r²SCAN predicts that CsRe(PO4)2 (P-3) has a theoretical bandgap energy of 0.43 eV.
r²SCAN gives C7H12Cl6N6O6 (C2) a r2SCAN band gap before spin-orbit correction of 4.37 eV.
r2SCAN+rVV10 gives Y4SnSb2Se (P2/m) an elastic tensor component C46 of 18.4 GPa.
r²SCAN predicts that Li2Y2US6 (C2/m) has an average electron effective mass of 13.00 m₀.
r²SCAN gives MgTi2C (P63/mmc) an elastic tensor component C11 of 243 GPa, an elastic tensor component C12 of 75.5 GPa, an elastic tensor component C13 of 27.9 GPa, an elastic tensor component C33 of 195 GPa and an elastic tensor component C44 of 14.2 GPa.
r²SCAN gives Sr2IrGe2 (C2/m) an atomic volume of 24.9 Å³ per atom.
r2SCAN+U shifted to the HSE06 gap gives 2H-silver ferrite (P63/mmc) a static index of refraction (electronic only) of 2.47, an electronic part of the relative permittivity (ε_el) of 6.08, an index of refraction at 589 nm of 2.66, an optical anisotropy Δn in the long-wavelength limit of 0.104, a birefringence at 589 nm of 0.147 and a direct-transition absorption onset at α = 1 × 10⁴ cm⁻¹ of 2.82 eV.
r²SCAN gives A-site-ordered perovskite SrCu3Ru4O12 a DOS at the Fermi level of 0.31 per eV per atom.
r²SCAN gives MgZn2-type YbMg2 a G of 23.3 GPa, an E of 57.0 GPa, a lateral contraction ratio ν of 0.22, a density of 4.57 g/cm3, a hydrostatic bulk modulus of 34.2 GPa and a universal elastic anisotropy (A_U) of 0.10.
r2SCAN+rVV10 gives AuInI4 (I-4) an energy above the convex hull of 55 meV/atom, an atomisation energy per atom of 2.41 eV per atom, a density of 5.83 g/cm3 and a heat of formation with spin-orbit effects included of -0.346 eV per atom.
r2SCAN shifted to the HSE06 gap gives RbK3Mg2Ge2 (Pm) a theoretical absorption edge offset above E_g of 0.53 eV, a direct-transition absorption onset at α = 10 × 10⁴ cm⁻¹ of 1.46 eV, a direct absorption coefficient at 589 nm of 63 per μm and an ideal solar cell efficiency for a 0.5 μm thick absorber with direct absorption only of 1.2 %.
r²SCAN predicts that RbBi2F8 (C2/m) has a reflectivity at 450 nm of 6 %, a reflectivity at 550 nm of 6 %, a reflectivity at 633 nm of 6 % and a reflectivity at 650 nm of 5 %.